Simulation summary

- tetragonal NaCdSi [P4/nmm, no. 129]: MACE-MPA-0 (machine-learned potential) Voigt–Reuss–Hill shear modulus 14.24 GPa, VRH Young's modulus 37.27 GPa, elastic constant C11 53.64 GPa, elastic constant C12 13.05 GPa, elastic constant C13 27.41 GPa, elastic constant C33 52.46 GPa
- cubic RuCu₇ [Fm3̄m, no. 225]: GFN1-xTB (tight binding) Voigt–Reuss–Hill shear modulus 22.13 GPa, VRH Young's modulus 61.11 GPa, elastic constant C11 100.6 GPa, elastic constant C12 77.96 GPa, elastic constant C44 34.62 GPa, ν_VRH 0.381
- MnNi5 [Imm2]: PET-OMat-S (machine-learned potential) (remark: not the ground state) Voigt–Reuss–Hill shear modulus 76.16 GPa, VRH Young's modulus 183.4 GPa, ω_max(Γ) of the simulation cell 287.8 cm-1, ν_VRH 0.204, polycrystalline longitudinal elastic wave velocity v_l 4.857 km s⁻¹, polycrystalline transverse sound velocity 2.961 km s⁻¹
- RuW3Ni2Ag2Al8 [Fmmm], on the lattice of RuW3Ni2Cu2Al8: MACE-MPA-0 (machine-learned potential) Voigt–Reuss–Hill shear modulus 62.79 GPa, VRH Young's modulus 172.1 GPa, ν_VRH 0.370, polycrystalline longitudinal elastic wave velocity v_l 5.794 km s⁻¹, polycrystalline transverse sound velocity 2.630 km s⁻¹, θ_D from elastic constants 368.6 K